DFT results

Crystal, Symmetry, System, experiment, Method, E_vac − E_CBM [eV]
TlI, Cmcm, "sheet, 2 layers", TlI (Cmcm): electron affinity = 3 eV (p-type), DFT (LDA), 3.2